We ran HSE06 ΔSCF on r²SCAN+rVV10 geometries on a surface Hf atom (bonded to 6 O, and to N of the adsorbate; 1.5 Å below the adsorbate-free surface's top heavy atom; one of 2 alike) beside intact adsorbed SiH2(NHtBu)2 on hydroxyl-covered monoclinic HfO2(-111) with OH densities of 2.3 nm⁻² (terminal) and 2.3 nm⁻² (bridging) (surface coverage 0.76 nm⁻²) (remark: its lab check passed, but had no case like this; less sure for a transition metal in a compound) and found that its Hf 4f7/2 chemical shift referenced to the substrate's own Hf 4f7/2 line is -0.04 eV.
We ran r²SCAN ΔSCF on r²SCAN+rVV10 geometries on a Hf atom (in C6H18HfN3OZn; bonded to O and 3 N) of the adsorbed product of the step Zn-O-H* + Hf(NMe2)4 → Zn-O-Hf(NMe2)3* + HNMe2 (earlier: ZnMe2 binds at O-H and loses Me as CH4, then H2O replaces the grafted group's Me with OH, releasing CH4) on (101) face of alpha-cristobalite SiO2 carrying 4.9 hydroxyls per square nanometre as single silanols (surface coverage 0.61 nm⁻²) (remark: not checked against measurements; the product may have lower forms; less sure for a transition metal in a compound) and found that its Hf 4f7/2 chemical shift ΔEB relative to Hf with 4 N nearest neighbours in Hf(NMe2)4 vapour is 0.86 eV, its initial-state part of the Hf 4f7/2 shift (relative to Hf bonded to 4 N in gaseous Hf(NMe2)4) is 1.21 eV and its final-state (screening) part of the Hf 4f7/2 shift (relative to Hf bonded to 4 N in gaseous Hf(NMe2)4) is -0.35 eV.
When a Hf atom (in C6H18HfN3; bonded to 3 N, and to 3 Ir of the surface) of the adsorbed product of the step Hf(NMe2)4 → Hf(NMe2)3* + NMe2* on clean Ir(111) surface (surface coverage 0.98 nm⁻²) is calculated with PBEsol ΔSCF on r²SCAN+rVV10 geometries (remark: not checked against measurements; the product may have lower forms; less sure for a transition metal in a compound), the core-level Hf 4f7/2 binding-energy shift (relative to Hf bonded to 4 N in gaseous Hf(NMe2)4, after adding the adsorbate-free surface's work function) is 0.55 eV.
We ran RPBE ΔSCF on r²SCAN+rVV10 geometries on a Hf atom (bonded to 4 Br, and to 4 Ru of the surface) of intact adsorbed HfBr4 on bare Ru(0001) (coverage 0.99 per nm²) (remark: not checked against measurements; less sure for a transition metal in a compound) and found that its EB(Hf 4f7/2) + Φ(adsorbate-free surface) − EB(Hf 4f7/2 of Hf bonded to 4 Br in gas-phase HfBr4) is -3.42 eV.
We ran PBEsol ΔSCF on r²SCAN+rVV10 geometries on a Hf atom (in C9H24HfN3; bonded to 3 N, and to 2 O of the surface) of the adsorbed product of the step Hf(NEtMe)4 → Hf(NEtMe)3* + NEtMe* on clean (10-10) surface of wurtzite ZnO (surface coverage 0.75 nm⁻²) (remark: not checked against measurements; the product may have lower forms; less sure for a transition metal in a compound) and found that its Hf 4f7/2 core-level shift with respect to Hf bound to 4 N in gas-phase TEMAH is 0.99 eV.
We ran r²SCAN ΔSCF on r²SCAN+rVV10 geometries on a Hf atom (in H6HfN3; bonded to 3 N, and to 2 N of the surface) of the adsorbed product of the step N-Hf(NH2)2(NEtMe)* + NH3 → N-Hf(NH2)3* + HNEtMe (earlier: Hf(NEtMe)4 binds at N-H and loses NEtMe as HNEtMe, then NH3 replaces the grafted group's NEtMe with NH2, releasing HNEtMe (twice)) on (0001) surface of β-Si3N4 with NH2 and NH coverages of 6.0 and 6.0 nm⁻² (surface coverage 0.67 nm⁻²) (remark: not checked against measurements; the product may have lower forms; less sure for a transition metal in a compound) and found that its Hf 4f7/2 core-level shift with respect to Hf bound to 4 N in gas-phase TEMAH is -0.65 eV, its initial-state part of the Hf 4f7/2 shift (relative to Hf bonded to 4 N in gaseous Hf(NEtMe)4) is -0.17 eV and its final-state (screening) part of the Hf 4f7/2 shift (relative to Hf bonded to 4 N in gaseous Hf(NEtMe)4) is -0.48 eV.
We ran RPBE ΔSCF on r²SCAN+rVV10 geometries on a Hf atom (bonded to 4 Cl, and to 3 Al of the surface) of intact adsorbed HfCl4 on clean Al(111) surface (surface coverage 0.91 nm⁻²) (remark: not checked against measurements; less sure for a transition metal in a compound) and found that its EB(Hf 4f7/2) + Φ(adsorbate-free surface) − EB(Hf 4f7/2 of Hf bonded to 4 Cl in gas-phase HfCl4) is -4.18 eV.
When a Hf atom (bonded to 4 Br, and to O of the surface) of intact adsorbed HfBr4 on fully oxygen-covered TiN(111), with the O adatoms extending the N sublattice and a third of them carrying H (surface coverage 1.08 nm⁻²) is calculated with PBEsol ΔSCF on r²SCAN+rVV10 geometries (remark: not checked against measurements; an idealized termination; less sure for a transition metal in a compound), the EB(Hf 4f7/2) + Φ(adsorbate-free surface) − EB(Hf 4f7/2 of Hf bonded to 4 Br in gas-phase HfBr4) is -3.46 eV.
When a Hf atom (in Cl3Hf; bonded to 3 Cl, and to 2 N of the surface) of the adsorbed product of the step N-H* + HfCl4 → N-HfCl3* + HCl on Si(100)-2×1 surface saturated with H–Si–Si–NH2 dimers, all oriented the same way within a row (surface coverage 0.85 nm⁻²) is calculated with PBEsol ΔSCF on r²SCAN+rVV10 geometries (remark: not checked against measurements; the product may have lower forms; less sure, as electrons probably drifted into a level that the hole pulls down; less sure for a transition metal in a compound), the XPS chemical shift of Hf 4f7/2 vs. Hf bonded to 4 Cl in HfCl4(g) is -3.51 eV.